First-principles data

Task: estimate the SevenNet-0 (machine-learned potential) result for In8As7Sb (space group P-4m2) ((001) plane strained biaxially by +2.4%).
Answer: strain energy per atom 5.569 meV per atom and average in-plane stress (tensile positive) 1.207 GPa

Task: estimate the GFN1-xTB (tight binding) result for WMo2S2Se4 (space group Cm) (-3.6% biaxial strain in the (001) plane).
Answer: strain energy per atom 19.67 meV per atom and average in-plane stress (tensile positive) -5.399 GPa

Task: estimate the r2SCAN+D3(BJ)-ATM result for C4H20Cl6Ir2O6 (space group P-1) ((001) plane strained biaxially by -0.8%).
Answer: strain energy per atom 0.135 meV per atom and average in-plane stress (tensile positive) -0.237 GPa

Q: What does DFT-LDA give for α-Li3Sb ((0001) biaxial strain, ε∥ = +3.6%, ε⊥ = 0)?
A: The strain energy per atom is 13.76 meV per atom and the average in-plane stress (tensile positive) is 3.080 GPa.

Task: estimate the PET-OMat-S (machine-learned potential) result for FeGa3 (space group P4_2/mnm) (shear strain of +4.5% between the [100] and [001] directions).
Answer: strain energy per atom 8.205 meV per atom and shear stress τ 3.626 GPa

Task: estimate the CHGNet 0.3.0 (machine-learned potential) result for V5Mo3 (space group P4/mmm) (under uniaxial strain of -1.2% in the [001] direction).
Answer: strain energy per atom 0.784 meV per atom and σ_uniaxial (tensile > 0) -1.478 GPa

Q: What does PET-MAD-S 1.6 (machine-learned potential) give for Zr2Ti4GeAs2 (space group Amm2) ((001) plane strained biaxially by +1%)?
A: The strain energy per atom is 2.218 meV per atom and the average in-plane stress (tensile positive) is 2.004 GPa.

Task: estimate the GFN1-xTB (tight binding) result for Pb4SSe2Te (space group F222) (+1.5% biaxial strain in the (110) plane).
Answer: strain energy per atom 6.469 meV per atom and average in-plane stress (tensile positive) 2.544 GPa

Q: What does r2SCAN meta-GGA give for Co4RhNiAl6 (space group Imm2) (+0.5% uniaxial strain along [001]) (remark: doubtful)?
A: The strain energy per atom is 0.213 meV per atom and the σ_uniaxial (tensile > 0) is 1.362 GPa.

Task: estimate the PET-OMAD-S (machine-learned potential) result for BiInO3 (space group Pna21) (-1.6% uniaxial strain along [010]).
Answer: strain energy per atom 1.397 meV per atom and σ_uniaxial (tensile > 0) -1.995 GPa

Q: What does PET-OMat-S (machine-learned potential) give for In6S7 (space group P2_1/m) ((010) biaxial strain, ε∥ = -2.25%, ε⊥ = 0)?
A: The strain energy per atom is 6.638 meV per atom and the average in-plane stress (tensile positive) is -2.094 GPa.

Q: What does GGA-PBEsol give for Sc9Al3O2 (space group P-3m1) (-3.6% uniaxial strain along [11-20], other dimensions held)?
A: The strain energy per atom is 13.88 meV per atom and the σ_uniaxial (tensile > 0) is -7.126 GPa.

Task: estimate the r2SCAN meta-GGA result for Ba4Sr3MgGe4 (space group Pm) ((001) plane strained biaxially by +0.75%).
Answer: strain energy per atom 0.467 meV per atom and average in-plane stress (tensile positive) 0.335 GPa

Q: What does GGA-PBEsol give for SrAuO2 (space group C2/m) (-1% uniaxial strain along [010])?
A: The strain energy per atom is 0.811 meV per atom and the σ_uniaxial (tensile > 0) is -1.498 GPa.

Q: What does r2SCAN+D3(BJ) give for HfSnS4 (space group C2/m) ((100) biaxial strain, ε∥ = +3%, ε⊥ = 0)?
A: The strain energy per atom is 19.57 meV per atom and the average in-plane stress (tensile positive) is 4.404 GPa.

Task: estimate the MACE-MPA-0 (machine-learned potential) result for spinel Ni2GeO4 (under uniaxial strain of +1.5% in the [110] direction).
Answer: strain energy per atom 1.652 meV per atom and σ_uniaxial (tensile > 0) 3.438 GPa